Simulation summary

Formula; Space group; System; Theory; Result; measured
AuGa2; I4/mmm; Zn substituting for Ga, under -1% of biaxial strain in the (001) plane, 1 in 16; PET-OMAD-S (machine-learned potential); substitution energy 0.04 eV; -
Al4 O7 V1; Cmcm; -; r2SCAN; largest spin moment on one atom 2.406 μB; -
In2SeS; P63mc; sheet, 1 layer; rVV10; formation energy -0.47 eV/atom; -
Ag1 Ca1 Ge1 Ni1; P4/nmm; gallium substituting for germanium (Ga_Ge), 1 of 8 replaced; r2SCAN; "lattice constant a 3.977 Å; lattice constant c 10.02 Å; mean distance from the doped site to its 4 nearest neighbours 2.350 Å; change in volume per atom 0.131 %"; -
Br1 C19 Si20; P3m1; -; B1WC; "calculated widest gap near the Fermi level 0.474 eV; calculated gap between filled and empty levels 0.000 eV"; -
Nb2SiC; P63/mmc; -; r2SCAN; volume 13.9 Å³/atom; -
Mg3 O8 V2; Cmce; calcium substituting for magnesium (Ca_Mg) (site 2 of 2), 1 of 6 replaced; PBEsol+U; "calculated widest gap near the Fermi level 3.596 eV; calculated gap between filled and empty levels 3.596 eV"; undoped Mg3 O8 V2 (Cmce): optical gap = 3.85 eV (fundamental absorption boundary, optical absorption)
B3 ZnO; -; hydrogen substituting for oxygen (H_O), 25% H substitution; HSE06; "calculated widest gap near the Fermi level 3.236 eV; calculated gap between filled and empty levels 0.000 eV"; undoped ZnO (zinc blende, F-43m): band gap = 3.27 eV